First-principles data

Q: What does r2SCAN shifted to the HSE06 gap give for RaSrGa<sub>4</sub>O<sub>8</sub> (Imm2)?
A: The long-wavelength limit of the optical refractive index n<sub>∞</sub> is 1.77, the high-frequency relative permittivity is 3.13, the refractive index at 589 nm is 1.79, the optical birefringence (λ → ∞) is 0.028, the birefringence value (Δn) at λ = 589 nm is 0.030 and the Abbe coefficient is 43.

Task: estimate the r2SCAN+U shifted to the HSE06 gap result for LiHf<sub>2</sub>VF<sub>11</sub> (C2/m).
Answer: long-wavelength limit of the optical refractive index n<sub>∞</sub> 1.51, high-frequency relative permittivity 2.29, refractive index at 589 nm 1.53, optical birefringence (λ → ∞) 0.045, birefringence value (Δn) at λ = 589 nm 0.056 and Abbe coefficient 41

Q: What does r2SCAN+rVV10 shifted to the HSE06 gap give for FrSnSb (P63mc)?
A: The long-wavelength limit of the optical refractive index n<sub>∞</sub> is 3.44, the high-frequency relative permittivity is 11.8, the refractive index at 589 nm is 3.74, the optical birefringence (λ → ∞) is 0.148, the birefringence value (Δn) at λ = 589 nm is 0.906 and the direct optical absorption onset E<sub>onset</sub> at 1 μm⁻¹ is 0.51 eV.

Q: What does r2SCAN+rVV10 shifted to the HSE06 gap give for K<sub>2</sub>NaErBr<sub>6</sub> (P2<sub>1</sub>/c)?
A: The long-wavelength limit of the optical refractive index n<sub>∞</sub> is 1.75, the high-frequency relative permittivity is 3.05, the refractive index at 589 nm is 1.78, the optical birefringence (λ → ∞) is 0.005, the birefringence value (Δn) at λ = 589 nm is 0.006 and the Abbe coefficient is 33.

Q: What does r2SCAN+U shifted to the HSE06 gap give for Mn3TiO6 (P1)?
A: The long-wavelength limit of the optical refractive index n<sub>∞</sub> is 2.58, the high-frequency relative permittivity is 6.64, the refractive index at 589 nm is 2.86, the optical birefringence (λ → ∞) is 0.199, the birefringence value (Δn) at λ = 589 nm is 0.464 and the direct optical absorption onset E<sub>onset</sub> at 1 μm⁻¹ is 1.58 eV.

Task: estimate the r2SCAN+U shifted to the HSE06 gap result for NiVO(PO<sub>4</sub>)<sub>2</sub> (Pnma).
Answer: long-wavelength limit of the optical refractive index n<sub>∞</sub> 2.13, high-frequency relative permittivity 4.54, refractive index at 589 nm 2.25, optical birefringence (λ → ∞) 0.364, birefringence value (Δn) at λ = 589 nm 0.559 and direct optical absorption onset E<sub>onset</sub> at 1 μm⁻¹ 1.34 eV

Task: estimate the r2SCAN shifted to the HSE06 gap result for K<sub>2</sub>Nd<sub>2</sub>IrO<sub>7</sub> (R-3c).
Answer: long-wavelength limit of the optical refractive index n<sub>∞</sub> 2.25, high-frequency relative permittivity 5.06, refractive index at 589 nm 2.76, optical birefringence (λ → ∞) 0.083, birefringence value (Δn) at λ = 589 nm 0.187 and direct optical absorption onset E<sub>onset</sub> at 1 μm⁻¹ 2.13 eV

Task: estimate the r2SCAN+rVV10 shifted to the HSE06 gap result for GaSiS<sub>3</sub> (P-31m).
Answer: long-wavelength limit of the optical refractive index n<sub>∞</sub> 2.65, high-frequency relative permittivity 7.03, refractive index at 589 nm 2.88, optical birefringence (λ → ∞) 0.333, birefringence value (Δn) at λ = 589 nm 0.463 and direct optical absorption onset E<sub>onset</sub> at 1 μm⁻¹ 2.65 eV

Task: estimate the r2SCAN shifted to the HSE06 gap result for CdReO<sub>4</sub>F (C2/m).
Answer: long-wavelength limit of the optical refractive index n<sub>∞</sub> 1.82, high-frequency relative permittivity 3.32, refractive index at 589 nm 1.86, optical birefringence (λ → ∞) 0.030, birefringence value (Δn) at λ = 589 nm 0.033 and Abbe coefficient 31

Task: estimate the r2SCAN+rVV10 shifted to the HSE06 gap result for Ca<sub>3</sub>DyBi<sub>3</sub> (Cc).
Answer: long-wavelength limit of the optical refractive index n<sub>∞</sub> 3.70, high-frequency relative permittivity 13.7, refractive index at 589 nm 4.10, optical birefringence (λ → ∞) 0.090, birefringence value (Δn) at λ = 589 nm 0.165 and direct optical absorption onset E<sub>onset</sub> at 1 μm⁻¹ 1.13 eV

Q: What does r2SCAN+rVV10 shifted to the HSE06 gap give for LiBaYCl6 (P-31c)?
A: The long-wavelength limit of the optical refractive index n<sub>∞</sub> is 1.69, the high-frequency relative permittivity is 2.86, the refractive index at 589 nm is 1.71, the optical birefringence (λ → ∞) is 0.003, the birefringence value (Δn) at λ = 589 nm is 0.003 and the Abbe coefficient is 43.

Q: What does r2SCAN+rVV10 shifted to the HSE06 gap give for PbRuF<sub>7</sub> (P-1)?
A: The long-wavelength limit of the optical refractive index n<sub>∞</sub> is 1.89, the high-frequency relative permittivity is 3.58, the refractive index at 589 nm is 1.96, the optical birefringence (λ → ∞) is 0.025, the birefringence value (Δn) at λ = 589 nm is 0.031 and the Abbe coefficient is 15.

Task: estimate the r2SCAN+rVV10 shifted to the HSE06 gap result for Rb2NaLuI6 (Fm-3m).
Answer: long-wavelength limit of the optical refractive index n<sub>∞</sub> 1.88, high-frequency relative permittivity 3.53, refractive index at 589 nm 1.94, Abbe coefficient 21, direct optical absorption onset E<sub>onset</sub> at 1 μm⁻¹ 4.59 eV and calculated E<sub>onset</sub> − E<sub>g</sub> 0.18 eV

Q: What does r2SCAN+rVV10 shifted to the HSE06 gap give for As<sub>2</sub>Se<sub>3</sub> (P-3m1)?
A: The long-wavelength limit of the optical refractive index n<sub>∞</sub> is 5.16, the high-frequency relative permittivity is 26.6, the refractive index at 589 nm is 6.91, the optical birefringence (λ → ∞) is 0.656, the birefringence value (Δn) at λ = 589 nm is 0.697 and the direct optical absorption onset E<sub>onset</sub> at 1 μm⁻¹ is 1.05 eV.
When As2Se3 (amorphous) is measured, the refractive index is 2.784 (at 8000 nm). When As2Se3 (phase not stated) is measured, the electronic permittivity is 10.5 (along a, 300 K).

Q: What does r2SCAN shifted to the HSE06 gap give for Ba<sub>6</sub>EuCl<sub>2</sub>F<sub>12</sub> (P-6)?
A: The long-wavelength limit of the optical refractive index n<sub>∞</sub> is 1.59, the high-frequency relative permittivity is 2.52, the refractive index at 589 nm is 1.60, the optical birefringence (λ → ∞) is 0.004, the birefringence value (Δn) at λ = 589 nm is 0.005 and the Abbe coefficient is 64.

Task: estimate the r2SCAN+U shifted to the HSE06 gap result for CsUF<sub>5</sub> (Imma).
Answer: long-wavelength limit of the optical refractive index n<sub>∞</sub> 1.45, high-frequency relative permittivity 2.10, refractive index at 589 nm 1.46, optical birefringence (λ → ∞) 0.029, birefringence value (Δn) at λ = 589 nm 0.029 and Abbe coefficient 66